First-principles data

When β-Li3PO4 (Pmn21) is calculated with G0W0@r2SCAN, the one-shot GW lifetime of electrons 15 eV above the bottom of the conduction band is 11.01 fs.